Calculated properties

* La<sub>2</sub>PI<sub>2</sub> (space group P-3m1): r2SCAN+D4 calculated E<sub>g</sub> 0.00 eV
* ordered SrZr<sub>0.75</sub>Ti<sub>0.25</sub>O<sub>3</sub> (space group P-1): r2SCAN meta-GGA calculated E<sub>g</sub> 3.12 eV
* Ba<sub>4</sub>Sn<sub>3</sub>O<sub>10</sub> (space group Cmce): HSE06 hybrid DFT calculated E<sub>g</sub> 4.66 eV
* Cu<sub>2</sub>MgSiTeSe<sub>3</sub> (space group Cm): HSE06 hybrid DFT calculated E<sub>g</sub> 1.81 eV